We ran r2SCAN+rVV10 on C10H10N8 in P21/c and found that its elastic constant (C44) is 16.6 GPa, its elastic constant (C55) is 11.3 GPa, its elastic constant (C66) is 9.8 GPa, its elastic constant (C15) is 2.3 GPa, its elastic constant (C25) is 4.5 GPa and its elastic constant (C35) is 9.7 GPa.

We ran r2SCAN+SOC on FrCl4 in P1 and found that its valence spin splitting is 12 meV and its conduction spin splitting is 1 meV.

We ran r2SCAN on Sr3Al2SnSi in Imm2 and found that its bulk modulus is 42 GPa.

We ran r2SCAN on Ca2Au3ZnGe4 in P-4m2 and found that its mean interband ε2 from 800 to 2500 nm is 29.

We ran r2SCAN on InTi5Se8 in C2/m and found that its field gradient Vzz (In) is 1.86 ×10²¹ V/m², its field gradient's asymmetry (In) is 0.09, its quadrupole coupling size (In) is 34.7 MHz and its highest NQR line (In) is 5.78 MHz.

We ran r2SCAN on Pt9GaAl2 in P4/mmm and found that its electrons per atom (filled shells, Al 3p) is 2.1 and its band centre from the Fermi level (filled shells, Al 3p) is -5.04 eV.

We ran r2SCAN on NiCu3 in C2/m and found that its shear modulus is 64.6 GPa, its Young's modulus is 173 GPa, its Poisson ratio is 0.34, its density is 9.31 g/cm³, its hydrostatic bulk modulus is 180 GPa and its universal anisotropy index is 1.8.

We ran r2SCAN+rVV10 on C18H16BrN in P-1 and found that its formation energy is 0.00 eV per atom.

When Cs2CoPd3F12 in P-1 is calculated with r2SCAN+U, the magnetisation is 0.19 T.

We ran r2SCAN on Li2ZrF6 in P21/c and found that its elastic constant (C46) is 1.0 GPa.

When NiAu2GeO4 in P2/m is calculated with r2SCAN+U, the field gradient Vzz (Ni) is 3.01 ×10²¹ V/m², the field gradient's asymmetry (Ni) is 0.06, the quadrupole coupling size (Ni) is 11.8 MHz, the highest NQR line (Ni) is 5.90 MHz, the field gradient Vzz (Ge) is -8.63 ×10²¹ V/m² and the field gradient's asymmetry (Ge) is 0.64.

When La2Zn7Ga in P-4m2 is calculated with r2SCAN, the volume is 19.4 Å³ per atom.

When HfCoB4 in Pbam is calculated with r2SCAN (remark: metallic, and in good metals electrons carry most of the heat), the bulk over shear modulus is 1.46, the longitudinal sound speed is 7.55 km/s, the transverse sound speed is 4.52 km/s, the mean sound speed is 5.00 km/s, the Debye temperature is 728 K and the minimum lattice thermal conductivity is 2.2 W/(m K).

When Rb2Zn2Se2S in C2/m is calculated with r2SCAN+rVV10 shifted to the HSE06 gap, the onset of direct absorption at 1 per μm is 2.96 eV, the theoretical onset above band gap is 0.16 eV, the onset of direct absorption at 10 per μm is 3.87 eV, the direct absorption at 589 nm is 0.00 per μm and the efficiency of an ideal solar cell 0.5 μm thick by direct absorption is 5.3 %.

We ran r2SCAN on Sr2IrAuC in P4/mmm and found that its wavelength (dip in reflectance) is 410 nm and its reflectance (dip in reflectance) is 31 %.

When Sb2(PO4)3 in R-3 is calculated with r2SCAN, the shear modulus is 40.4 GPa, the Young's modulus is 97.8 GPa, the Poisson ratio is 0.21, the density is 3.81 g/cm³, the hydrostatic bulk modulus is 55.9 GPa and the universal anisotropy index is 0.96.

We ran r2SCAN on the 193Ir Mössbauer parameters of Sc6IrAg5 in Cmmm and found that its isomer shift against Ir metal (Ir) is 2.04 mm/s.

When Sr2Ir3AgGe4 in P-4m2 is calculated with r2SCAN, the unscreened plasma energy of free electrons is 3.89 eV, the least unscreened plasma energy over polarisations is 2.67 eV, the lowest plasmon is 14.97 eV, the plasmonic quality −ε1/ε2 at 633 nm is 0.78, the sunlight absorbed by an opaque piece is 36 % and the daylight through a 10 nm film is 38 %.

We ran r2SCAN+rVV10 on CsSbH2Br8 in P-1 and found that its electron mass (along [1−10]) is 0.82 m_e, its electron mass (at 13° from [11−1]) is 16 m_e and its electron mass (at 19° from c) is 43 m_e.

When Sr2IrB10 in Pbam is calculated with r2SCAN, the reflectance (450 nm) is 31 %, the reflectance (550 nm) is 36 %, the reflectance (633 nm) is 35 % and the reflectance (650 nm) is 34 %.

When Ti3Pd2Pt3 in Immm is calculated with r2SCAN, the resistivity times mean free path along worst axis is 57.6 ×10⁻¹⁶ Ω m².

We ran r2SCAN on Pt5Cu6Au in Cmmm and found that its unscreened plasma energy of free electrons is 6.04 eV, its least unscreened plasma energy over polarisations is 5.36 eV, its plasmonic quality −ε1/ε2 at 633 nm is 0.58, its sunlight absorbed by an opaque piece is 32 %, its daylight through a 10 nm film is 27 % and its width of hyperbolic range is 0.00 eV.

When Mo3Al2GeSi3 in C2 is calculated with r2SCAN, the electrons per atom (filled shells, Ge 4p) is 2.6, the band centre from the Fermi level (filled shells, Ge 4p) is -4.45 eV, the electrons per atom (filled shells, Si 3p) is 2.7 and the band centre from the Fermi level (filled shells, Si 3p) is -4.04 eV.

We ran r2SCAN on NbNi3Si2 in C2/m and found that its permittivity at 633 nm (ε1) is 4.5 and its permittivity at 633 nm (ε2) is 21.